crystal  space group  theory  atomic volume [Å3/atom]
Pd2AgAuZn  Cmcm  PET-OMAD-S (machine-learned potential)  15
Cu2HgSiS2Se2  Fmm2  PBEsol  20
LiLuF4  I4_1/a  PET-MAD-S 1.6 (machine-learned potential)  11
FeAl6Si2  P-62m  r2SCAN  15
ScPd5Ag2  I4/mmm  PBEsol  15
Cd3Hg4STe6  Cm  HSE06  34
BaAgCuSeS  C2/m  PBEsol  22
Sc4BiTe3  I4/mmm  PET-OMat-S (machine-learned potential)  26